Calculations on an In atom (bonded to 5 O; to 6 O without the defect; 2.39 Å from the defect) at an O vacancy (charge 0; the missing O was bonded to 3 In and 1 Zn; nearest metals In at 1.2 Å, In at 2.2 Å, In at 2.4 Å, Zn at 2.6 Å and In at 3.6 Å) in amorphous indium zinc oxide with an atomic In:Zn ratio of 2:1 with LAK on r2SCAN geometries (remark: such values missed their lab check, which had only other elements; a learned potential made the glass; it may ionize in a larger cell) yield a ¹¹⁵In nuclear quadrupole coupling constant (C_Q) of 254 MHz.